clean W(110), surface W atom (bonded to 10 W, and to Br of the adsorbate; level with the adsorbate-free surface's top heavy atom; one of 6 alike) beside intact adsorbed HfBr4, coverage 0.88 per nm²; RPBE ΔSCF on r2SCAN+rVV10 geometries (remark: its lab check passed, but had no case like this; at best metastable, as a reacted form is lower); W 4f7/2 BE (vs. EF, one-point calibration to experiment) 31.26 eV; ΔEB(W 4f7/2) relative to the substrate line -0.13 eV